SnO [Pmn21] by r²SCAN+rVV10 → density 5.88 g/cm³, energy above competing phases 130 meV/atom, cohesive energy 4.49 eV/atom; vs lab value: SnO (P4/nmm): cohesive energy 833 kJ/mol (heats of formation); SnO (tetragonal, P4/nmm): density 6.446 g/cm³
YNb5C6 [C2/m] by DFT-PBEsol → density 7.48 g/cm³, energy above competing phases 39 meV/atom, states at Fermi level 0.31 per eV per atom